DFT results

NaNdS2 (R-3m) was studied in r2SCAN, where its bulk modulus equals 45 GPa.
Ca2MgWO6 (C2/m) was studied in r2SCAN, where its Pugh's ductility index (B/G) equals 1.80, its longitudinal sound velocity equals 6.87 km/s, its S-wave velocity VS equals 3.88 km/s, its mean acoustic wave velocity equals 4.31 km/s, its characteristic Debye temperature Θ equals 567 K and its minimal lattice thermal conductivity (k_min) equals 1.6 W/(m·K).
Within r2SCAN, Zr2Zn3In (Fmmm) is found to have a plasma frequency of 3.17 eV, an RMS Fermi velocity of 4.00 ×10⁵ m/s, a resistivity–mean free path product (ρλ) of 20.4 ×10⁻¹⁶ Ω m², a minimum plasma frequency of 2.96 eV, a maximum plasma frequency of 3.42 eV and a product of resistivity and electron mean free path along the most favourable axis of 19.2 ×10⁻¹⁶ Ω m².
Within r2SCAN, La8Ni2C (C2/m) (remark: metallic, and in good metals electrons carry most of the heat) is found to have a Pugh's ductility index (B/G) of 1.72, a longitudinal sound velocity of 2.54 km/s, a S-wave velocity VS of 1.45 km/s, a mean acoustic wave velocity of 1.61 km/s, a characteristic Debye temperature Θ of 154 K and a minimal lattice thermal conductivity (k_min) of 0.31 W/(m·K).
LaCuSnSeS2 (Cmcm) was studied in r2SCAN, where its hole effective mass along the b axis equals 0.91 m₀, its hole effective mass along the a axis equals 1.1 m₀ and its effective hole mass along the crystallographic c axis equals 5.2 m₀.
Within r2SCAN, LaFeBN (P4/nmm) is found to have a C_abs/V of a small sphere in water (400–700 nm) of 19 μm²/μm³ and a C_abs/V of a small sphere in water (700–1350 nm) of 8.3 μm²/μm³.
YCl3 (P-31c) was studied in r²SCAN+rVV10 shifted to the HSE06 gap, where its long-wavelength refractive index equals 1.73, its optical permittivity ε_opt equals 2.98, its n(589 nm) equals 1.75, its long-wavelength Δn equals 0.029, its birefringence at 589 nm equals 0.031 and its Abbe number equals 38.
Cu2Sb-type Mn2Sb was studied in r2SCAN, where its mean imaginary part of the interband dielectric function from 800 to 2500 nm equals 18.
Li4NI (Pbcm) was studied in r2SCAN, where its formation energy equals -0.75 eV/atom.
Within r²SCAN+rVV10, C4H6CuO5 (Pmn21) is found to have an average QTAIM atomic volume of Cu of 10.0 Å^3, an average QTAIM atomic volume of H of 4.5 Å^3, an average QTAIM atomic volume of C of 6.8 Å^3 and an average QTAIM atomic volume of O of 15.0 Å^3.
KCuPuBr6 (C2/c) was studied in r²SCAN+U+rVV10, where its Cu spin moment magnitude (with SOC) equals 0.09 μB, its Pu spin moment magnitude (with SOC) equals 3.94 μB and its total spin magnetic moment with spin-orbit coupling equals 3.86 μB per formula unit.
Within r²SCAN+rVV10, C24H24I2S2Si2 (P-1) is found to have an electron DOS mass mde of 5.1 m₀, a 300 K effective density of conduction-band states NC of 2.9e+20 per cm³, an energy of the next conduction band above the lowest one of 1.20 eV, a mh* of 3.3 m₀, an effective hole mass for density of states calculations of 3.8 m₀ and an effective density of states for holes at T = 300 K of 1.8e+20 per cm³.